gas-phase oxidative addition Pt(CH3)2(cod) + CH3OH → PtH(CH3O)(CH3)2(cod), cod: 1,5-cyclooctadiene by ωB97X-D3(BJ) (remark: the path may end in a higher isomer of the product) => entropy of reaction at 298 K and 1 bar -173.3 J/(mol K), ΔZPVE from reactants to products 4.5 kJ/mol